Computed values

1. As on Ga's site near the interface of Al2O3 on cation-terminated In0.5Ga0.5As(001), 0.6 Å into the In0.5Ga0.5As from interface 1, the upper cation-terminated (001) face of In0.5Ga0.5As against Al2O3, at a site bonded to 2 As + 2 O: TASK (remark: one site in one model; one charge is only metastable; not converged with the cell's size; the same calculation in HSE06 missed its lab check) E$_t$ − E$_v$ (+2/0), In$_{0.5}$Ga$_{0.5}$As -0.02 eV, E$_t$ − E$_v$ (+1/0), In$_{0.5}$Ga$_{0.5}$As -0.37 eV, E$_t$ − E$_v$ (0/-1), In$_{0.5}$Ga$_{0.5}$As 1.77 eV, E$_t$ − E$_v$ (0/-2), In$_{0.5}$Ga$_{0.5}$As 1.70 eV